Computed values

Q: What does PBE0 give for ScAgSSe (Cm)?
A: The theoretical smallest direct gap is 3.150 eV.

Q: What does r²SCAN give for K₄GaBr₅ (I4)?
A: The volume is 35.3 Å³ per atom.

Q: What does OFR2 give for Ti₆GaSn₂ (P6̄2m)?
A: The density of states within about 0.2 eV of the Fermi level is 0.805 states/eV per atom.

Q: What does HSE06+D3(BJ) give for bismuth selenide chloride (BiSeCl) (P6₃mc)?
A: The volume is 28.3 Å³ per atom.

Task: estimate the GGA-PBEsol result for TiTa₃Nb₂C₆ (P3m1) (remark: without LO-TO splitting).
Answer: highest zone-center phonon 689 cm⁻¹

Task: estimate the LDA result for ordered ZnS₀.₂Te₀.₈ (R3m).
Answer: volume 25.6 Å³ per atom

Q: What does OFR2 give for CoPd (P4/mmm)?
A: The volume is 12.8 Å³ per atom.

When Al0.5In0.5N (alloy, wurtzite, P63mc) is measured, the optical gap is 2.56 eV (film, sputtered on sapphire, degenerate n-type 10^20-10^21 cm-3, Burstein-Moss shifted).
Task: estimate the HSE result for ordered Al₀.₅In₀.₅N (P4̄m2).
Answer: theoretical band gap 2.26 eV

Task: estimate the MACE-MPA-0 (machine-learned potential) result for ScTiRuFe (F4̄3m) (on the lattice of ScZrRuFe).
Answer: lowest optical phonon at the zone centre (negative if imaginary) 139.6 cm⁻¹

Q: What does r²SCAN give for MoRu₃Al₂ (P4/mmm) (remark: without LO-TO splitting)?
A: The highest zone-center phonon is 353 cm⁻¹.

Task: estimate the TPSSh result for InGaNAs (R3m) (-3% biaxial strain in the (0001) plane, other dimensions held).
Answer: theoretical band gap 0.18 eV

Task: estimate the HSE result for RbNaIn₂Br₄ (P2/m) (on the lattice of KNaIn2Br4).
Answer: theoretical band gap 2.96 eV